First-principles data

amorphous InGaZnO4, O atom (bonded to 1 In, 1 Ga and 2 Zn; 3.08 Å from the defect) at interstitial H (charge -1; as a hydroxyl; nearest metals Ga at 2.4 Å, Zn at 2.6 Å, In at 2.8 Å, Ga at 3.1 Å and Zn at 3.3 Å) | DFT-r2SCAN (remark: such values missed their lab check; a learned potential made the glass; metals trap two of the electrons, and in HSE06 such forms are almost never as stable as charge +1; includes a lasting rearrangement of the glass) | C_Q (e²qQ/h) of ¹⁷O: -3.87 MHz | quadrupolar asymmetry: 0.18